r²SCAN+rVV10 predicts that cubic Si(100) covered by tetragonal LaCuOSe(101) has a minimum distance across the interface d_min of 1.68 Å and an interface dipole potential of -1.01 eV.

r²SCAN+rVV10 predicts that cubic BaZrO₃(100) covered by hexagonal Be(0001), coincidence cell 4 (remark: this method failed a lab check: work of separation) has a work of interfacial separation of 0.969 J m-2.